{"compound": "cubic Y2O3", "space_group": "Ia-3, No. 206", "system": "F–Hf defect pair (FO–HfY), charge -1, spin 1/2, on the Y site with 6 O at a mean 2.28 Å, about C1 symmetry, nucleus: Y with 5 O at 2.22 to 2.36 Å and 1 F at 2.32 Å, with the most spin", "method": "HSE06", "remark": "hardly checked against measurements for such a metal; the orbital term is left out, and may be large; the isotropic part lacks core polarization", "isotropic HFCC of ⁸⁹Y [MHz]": -53.5, "⁸⁹Y dipolar hyperfine coupling constant T (A∥ = A_iso + 2T) [MHz]": -2.97}